Computed values

Calculations on C on O's site next to N on O's site in monoclinic ZrO2 (P21/c) (charge +1, at a 3-fold site of O, C1 symmetry, atom: the defect's N, with 1 C and 3 Zr as neighbours) with r²SCAN yield an on-site IFC along the stiffest principal axis (rest of the lattice fixed) of 53.8 eV/Å², a middle eigenvalue of the on-site force-constant matrix with all other atoms held fixed of 14.9 eV/Å² and a self-force constant along the softest principal axis with the rest of the lattice frozen of 7.43 eV/Å².
Calculations on a random distribution of Mo on the Ir sublattice of Ir (Fm$\bar{3}$m) (concentration of 5.8 per 100 host sites) with GGA-PBEsol yield an rms displacement u$_{rms}$ of atoms from their lattice sites of 0.02 Å and a maximum principal strain relative to the perfect crystal at equal volume, in any cell, ±2 percentage points of 0.1 %.
Calculations on dissociation of adsorbed Al(CH$_{3}$)$_{2}$Cl into Al(CH$_{3}$)$_{2}$* and Cl* on Al-terminated Al$_{3}$Ti(110) bearing 3.6 N(CH$_{3}$)$_{2}$ per nm² (1.4 nm² surface supercell) with RPBE//rev-vdW-DF2 (remark: the layer rearranges into a higher form than its reference, and a lower one may exist; any barrier to entering the layer is left out) yield an apparent activation energy relative to the gas-phase reactant of 1.16 eV.
With r²SCAN, we obtain for interstitial B at the core of the basal 30° Shockley partial dislocation with C core atoms in SiC (P6$_{3}$mc) (4H polytype, Burgers vector 1/3⟨1-100⟩, line along ⟨11-20⟩, glide plane (0001), core structure: glide set, with its core atoms paired along the line, one defect per 12.3 Å of line) (remark: this method missed its lab check in Si) a binding energy to the dislocation in charge state +1 (positive = attractive) of 5.24 eV, a binding energy to the dislocation in charge state 0 (positive = attractive) of 5.80 eV and a binding energy to the dislocation in charge state -1 (positive = attractive) of 6.23 eV.
Calculations on a free-standing (100) slab, 5.08 nm thick, of TiN (Fm$\bar{3}$m) (24-layer slab) with RPBE on rescaled r²SCAN geometries (remark: this method missed its lab check on elements' work functions) yield a Φ of 2.77 eV.
Calculations on the band of the Ga-O stretch of O bonded to Ga and Si (mixed with the Si-O stretch of O bonded to Ga and Si; symmetric Si-C stretch of CH3 bonded to Si; one mode per cell) at the reacting site after the step O-H* + SiMe3(NMe2) → O-SiMe3* + HNMe2 on amorphous InGaZnO$_{4}$ surface carrying 6.9 × 10¹⁴ OH/cm² (1.2 nm² supercell) with rev-vdW-DF2 (remark: not checked against measurements; one small patch, and a learned potential made the glass; the product may have lower forms) yield an infrared intensity I$_{⊥}$ (per cell, field perpendicular to the surface plane) of 8.7 km/mol.
Calculations on gaseous V(OH)3 (name: trihydroxovanadium) with G0W0@ωB97X-D3(BJ)//ωB97X-D3(BJ) (remark: not checked against measurements) yield a binding energy of occupied level 7 counted down from the HOMO, degenerate levels counted once of 16.4 eV, a binding energy of occupied level 8 counted down from the HOMO, degenerate levels counted once of 17.1 eV, a binding energy of occupied level 9 counted down from the HOMO, degenerate levels counted once of 30.1 eV and a binding energy of occupied level 10 counted down from the HOMO, degenerate levels counted once of 30.5 eV.
With r²SCAN ΔSCF on r²SCAN+rVV10 geometries, we obtain for a Cl atom (bonded to Cl) of intact adsorbed Cl2 on bare anatase-phase TiO$_{2}$ (101) substrate (coverage 0.86 × 10¹⁴ cm⁻²) (remark: its lab check passed, but had no case like this; less sure, as electrons probably drifted into a level that the hole pulls down) a Cl 2p3/2 core ionization energy (relative to the vacuum level of the surface with no adsorbate, calibrated using one experimental peak) of 206.54 eV.
Calculations on the vacancy–fluorine complex ($\mathrm{V_{Ca}}$–$\mathrm{F_{i}}$) in CaF$_{2}$ (Fm$\bar{3}$m) (most favourable atomic arrangement for each defect charge) with r²SCAN (remark: not checked against measurements) yield a trace of the relaxation volume tensor for q = -2, E$_{F}$ at the VBM of 20.5 Å³ and a relaxation volume for q = -2, E$_{F}$ at the CBM of -1.0 Å³.
With rev-vdW-DF2, we obtain for Ru(PF$_{3}$)$_{5}$(ads) on O-precovered Ru(0001) with an O areal density of 5.0 × 10^14 cm⁻² (1.59 nm² surface supercell) (remark: this method missed its lab check on clean surfaces) an adsorbate binding energy (negative = attractive) of -0.66 eV and an adsorption energy penalty vs. the clean surface (positive = weaker binding) of -0.15 eV.
With DD-r²SCAN, we obtain for the germanium–oxygen complex (GeSi–ON) in beta-Si$_{3}$N$_{4}$ (P6$_{3}$/m) (most favourable atomic arrangement for each defect charge) (remark: not checked against measurements) a lowest eigenvalue of the elastic dipole tensor in charge state -1, with the Fermi level at the VBM (positive for lattice expansion) of 0.6 eV, an elastic dipole P$_{mid}$ (intermediate eigenvalue, positive for outward expansion of the crystal), charge -1, E$_{F}$ = VBM of 2.0 eV and a maximum principal elastic dipole, charge -1, E$_{F}$ − E$_{VBM}$ = 0 (positive for expansion) of 16.8 eV.
Calculations on the etch step CCl4(g) → CCl3 (on 3 Ni) + Cl (on 3 Ni), where the CCl3 is held only through its Cl, with no bond from its C to the surface (CCl4 breaking its C-Cl bond) on clean Ni(111) slab (surface unit cell of 0.83 nm²) with RPBE//r²SCAN+rVV10 (remark: not checked against measurements; a far lower form of the product probably exists) yield a reaction energy relative to the separated reactants of -0.20 eV.
With r²SCAN with semicore states, we obtain for an O atom (bonded to 1 Ga and 3 Zn at 1.82 to 2.41 Å) in amorphous In-Ga-Zn oxide (In:Ga:Zn = 1:3:6) (defect-free, quenched sample 8) (remark: such values missed their lab check; a learned potential made the glass) a ¹⁷O QCC (C_Q) of 3.57 MHz.
With r²SCAN with half a core hole, we obtain for an O atom (neighbours Ga at 1.80 Å (which has 4 O), Ga at 1.82 Å (3 O); 2.64 Å from the defect) at an O vacancy (charge 0; the missing O was bonded to 1 In and 2 Ga; nearest metals Ga at 1.3 Å, Ga at 1.8 Å, In at 2.4 Å, Ga at 3.3 Å and Ga at 3.6 Å) in amorphous In-Ga oxide (In:Ga = 1:5) (1 eV broadening, energy scale calibrated to ZnO's measured peak) (remark: such values missed their lab check; a learned potential made the glass) an E$_{onset}$ (O K-edge, σ = 0.25 Mb) of 531.43 eV, an O K-edge absorption centroid position in the 528–548 eV window of 539.17 eV, an O K-edge XANES peak energy (peak 1 of 5) of 533.2 eV, an O K-edge absorption peak energy (2nd of 5 peaks) of 536.6 eV, an energy of the 3rd of 5 peaks in the O K-edge XAS spectrum of 538.4 eV and a photon energy of the 4th of 5 absorption maxima at the oxygen K edge of 540.0 eV.
Calculations on SiH$_{2}$Cl$_{2}$* dissociation into SiHCl$_{2}$* and H* on Si-terminated Mo$_{3}$Si(110) with 8.9 preadsorbed Cl atoms per nm² (1.35 nm² surface supercell) with rev-vdW-DF2 (remark: this method missed its lab check on clean surfaces' barriers; the barrier may be too low, as DFT didn't follow the whole path; it binds differently on the clean surface) yield a ΔΔE_TS (covered − clean, each vs. gas phase) of 3.05 eV.
Calculations on an O atom (bonded to 2 In, 1 Ga and 1 Zn; 3.04 Å from the defect) at an O vacancy (charge 0; the missing O was bonded to 1 In, 1 Ga and 1 Zn; nearest metals Ga at 1.7 Å, Zn at 1.9 Å, In at 2.4 Å, Zn at 3.0 Å and Zn at 3.5 Å) in amorphous mixed oxide of indium, gallium and zinc in the atomic proportions 4:2:3 with HSE06 on r²SCAN geometries (remark: such values missed their lab check; a learned potential made the glass) yield a ¹⁷O QCC (C_Q) of 2.92 MHz.